HISS predicts that an N dangling bond (backed by three Ga) with added Cl near the interface of Si3N4 on the polar faces of Al0.25Ga0.75N (1.0 Å into the Al0.25Ga0.75N from interface 2, the N face, (000-1), of Al0.25Ga0.75N against Si3N4) (remark: one site in one model; a metastable level in HSE06; a lower structure may be missing; the passivant doesn't stay bonded at the defect; the defect moves or rebonds away from this site; the same calculation in HSE06 missed its lab check) has a thermodynamic charge-state transition energy (-1/-2) from the valence band top of Al0.25Ga0.75N of 2.12 eV.